First-principles data

Fe-Zn compound Fe₄Zn in No. 69
functional: r²SCAN
interband ε2 (0.5 eV): 47
interband ε2 (0.75 eV): 32
interband ε2 (1 eV): 22
interband ε2 (1.25 eV): 21
interband ε2 (1.5 eV): 21
interband ε2 (2 eV): 16

PrOs₄B₄ (praseodymium osmium boride) in No. 86
functional: r²SCAN
interband ε2 (3 eV): 19
interband ε2 (5 eV): 12

Sc-Pd-In compound Sc₂Pd₅In in No. 55
functional: r²SCAN
interband ε2 (3 eV): 16
interband ε2 (5 eV): 7.4

ScHfN₂ (scandium hafnium nitride) in No. 166
functional: r²SCAN
interband ε2 (0.5 eV): 1.7
interband ε2 (0.75 eV): 1.1
interband ε2 (1 eV): 0.94
interband ε2 (1.25 eV): 0.61
interband ε2 (1.5 eV): 0.39
interband ε2 (2 eV): 0.18

AuGeTe in No. 14
functional: r²SCAN+rVV10
interband ε2 (0.5 eV): 34
interband ε2 (0.75 eV): 37
interband ε2 (1 eV): 35
interband ε2 (1.25 eV): 27
interband ε2 (1.5 eV): 17
interband ε2 (2 eV): 18

Sc-Ru-Ga compound Sc₈Ru₂Ga in No. 44
functional: r²SCAN
interband ε2 (3 eV): 16
interband ε2 (5 eV): 6.6

Y-Sc-Rh compound Y₃Sc₄Rh₄ in No. 71
functional: r²SCAN
interband ε2 (3 eV): 15
interband ε2 (5 eV): 6.5

Y-Zr-Cu compound YZrCu₂ in No. 123
functional: r²SCAN
interband ε2 (0.5 eV): 50
interband ε2 (0.75 eV): 49
interband ε2 (1 eV): 38
interband ε2 (1.25 eV): 22
interband ε2 (1.5 eV): 15
interband ε2 (2 eV): 13

LiSr₂Pt₄Si₃ (lithium strontium platinum silicide) in No. 115
functional: r²SCAN
interband ε2 (3 eV): 7.8
interband ε2 (5 eV): 5.3

Y-Pd-Ga compound Y₃Pd₂Ga₄ in No. 12
functional: r²SCAN
interband ε2 (0.5 eV): 41
interband ε2 (0.75 eV): 34
interband ε2 (1 eV): 36
interband ε2 (1.25 eV): 48
interband ε2 (1.5 eV): 35
interband ε2 (2 eV): 17

Au-In-Sn compound AuInSn in No. 62
functional: r²SCAN
interband ε2 (3 eV): 13
interband ε2 (5 eV): 3.7

Ho-Pt compound Ho₃Pt₄ in No. 148
functional: r²SCAN
interband ε2 (0.5 eV): 69
interband ε2 (0.75 eV): 49
interband ε2 (1 eV): 42
interband ε2 (1.25 eV): 35
interband ε2 (1.5 eV): 28
interband ε2 (2 eV): 21